Calculated properties

We ran DFT (PBE) on tetragonal LaLuAl$_2$O$_6$ in I-42m, tetragonal (pressurized to 6 GPa) and found that its lowest optical phonon at the zone centre (negative if imaginary) is -146.7 cm⁻¹.
When trigonal ordered Al$_{0.5}$In$_{0.5}$CuO$_2$ in P-3m1, trigonal ((0001)-plane biaxial strain: -0.8%) is calculated with DFT (PBEsol), the lowest optical phonon at the zone centre (negative if imaginary) is 49.00 cm⁻¹.
We ran PET-OMat-S (machine-learned potential) on Ta5MoC3N3 in Imm2 and found that its lowest optical phonon at the zone centre (negative if imaginary) is 119.6 cm⁻¹.
We ran DFT (PBE) on hexagonal disodium peroxide (NaO) in P-62m, hexagonal ((11-20)-plane biaxial strain: -0.8%) and found that its lowest optical phonon at the zone centre (negative if imaginary) is 142.5 cm⁻¹, its mean electronic relative permittivity is 2.476 and its long-wavelength refractive index (mean over directions) is 1.573.
When orthorhombic Fe$_2$PtNi$_5$ in Cmmm, orthorhombic is calculated with EAM (force field), the lowest optical phonon at the zone centre (negative if imaginary) is 103.6 cm⁻¹.
We ran PET-OMat-S (machine-learned potential) on tetragonal chalcocite (cuprous sulfide) (-1% axial strain in the [110] direction) and found that its lowest optical phonon at the zone centre (negative if imaginary) is 47.57 cm⁻¹.
We ran RPBE+D3 on wurtzite gallium(III) arsenide and found that its lowest optical phonon at the zone centre (negative if imaginary) is 52.75 cm⁻¹.
When trigonal Ga$_3$PAsSb in P3m1, trigonal is calculated with PET-MAD-S 1.6 (machine-learned potential), the lowest optical phonon at the zone centre (negative if imaginary) is 53.23 cm⁻¹.
We ran MACE-MPA-0 (machine-learned potential) on L12 ZrIr3 in Pm-3m (-0.5% biaxial strain in the (001) plane) and found that its lowest optical phonon at the zone centre (negative if imaginary) is 101.2 cm⁻¹.
When orthorhombic ordered In$_{0.5}$Al$_{2.5}$NAs$_2$ in Pmm2, orthorhombic is calculated with SevenNet-l3i5 (machine-learned potential) (remark: doubtful: it relaxed to a cell whose proportions differ from the given one's by over 8%), the lowest optical phonon at the zone centre (negative if imaginary) is 46.93 cm⁻¹.
When tetragonal CoPdSn$_4$ in P4/mmm, tetragonal is calculated with DFT (PBEsol), the lowest optical phonon at the zone centre (negative if imaginary) is 75.59 cm⁻¹.
When cubic NiRhZnSi in F-43m, cubic (pressurized to 6 GPa) is calculated with PET-OMat-S (machine-learned potential), the lowest optical phonon at the zone centre (negative if imaginary) is 155.8 cm⁻¹.
We ran MACE-MPA-0 (machine-learned potential) on cubic La$_2$TiMnO$_6$ in Fm-3m, cubic and found that its lowest optical phonon at the zone centre (negative if imaginary) is -248.4 cm⁻¹.
When rhombohedral Li$_2$GeMoO$_6$ in R-3, rhombohedral is calculated with DFT (PBEsol), the lowest optical phonon at the zone centre (negative if imaginary) is 111.0 cm⁻¹, the mean electronic relative permittivity is 6.179, the long-wavelength refractive index (mean over directions) is 2.486 and the birefringence (extraordinary less ordinary index) is -0.005.
When rhombohedral FeMg$_3$S$_8$ in R-3, rhombohedral is calculated with PET-OMat-S (machine-learned potential), the lowest optical phonon at the zone centre (negative if imaginary) is 115.9 cm⁻¹.
We ran vdW-DF-cx on trigonal elemental selenium (Se) in P3$_1$21, trigonal and found that its lowest optical phonon at the zone centre (negative if imaginary) is 128.6 cm⁻¹.
When rhombohedral AgAu$_3$Se$_2$ in R-3m, rhombohedral is calculated with PET-MAD-S 1.6 (machine-learned potential), the lowest optical phonon at the zone centre (negative if imaginary) is 20.86 cm⁻¹.
When SnGeTiSiO8 in Imm2 is calculated with SevenNet-l3i5 (machine-learned potential), the lowest optical phonon at the zone centre (negative if imaginary) is 114.7 cm⁻¹.
When Au3Ag2Cu2Sn2 in P3m1 is calculated with MACE-MPA-0 (machine-learned potential), the lowest optical phonon at the zone centre (negative if imaginary) is 22.54 cm⁻¹.
When cubic ZrO2 in Fm-3m (at 16 GPa) is calculated with DFT (PBE), the lowest optical phonon at the zone centre (negative if imaginary) is 282.7 cm⁻¹.
When orthorhombic KLaRu$_2$O$_6$ in Amm2, orthorhombic (ε$_{biax}$ = +3.6% in the (001) plane, all other strains zero) is calculated with DFT (PBEsol), the lowest optical phonon at the zone centre (negative if imaginary) is 89.68 cm⁻¹.
We ran DFT (PBEsol) on Cs2RbI3 in I4/mmm (+1.5% uniaxial strain along [001]) and found that its lowest optical phonon at the zone centre (negative if imaginary) is 20.48 cm⁻¹.
When trigonal CaCd$_2$P$_2$ in P-3m1, trigonal is calculated with PET-OMAD-S (machine-learned potential), the lowest optical phonon at the zone centre (negative if imaginary) is 75.13 cm⁻¹.
We ran DFT-LDA on tetragonal Cd$_3$Al in P4/mmm, tetragonal and found that its lowest optical phonon at the zone centre (negative if imaginary) is 30.40 cm⁻¹.